Simulation summary

single titanium adatom on tantalum (110) subjected to 3% in-plane biaxial compression by r2SCAN+rVV10 (remark: functionals disagree on its spin) => nearest-neighbor Ta distance at the saddle point of the minimum-barrier hop 2.61 Å, transition-state height above the clean surface's topmost atom, for the lowest-barrier hop 2.08 Å, QTAIM (Bader) charge at the saddle point of the lowest-barrier hop 0.59 e, magnitude of the adatom's Hirshfeld spin moment at the transition state of the lowest-barrier hop 1.69 μB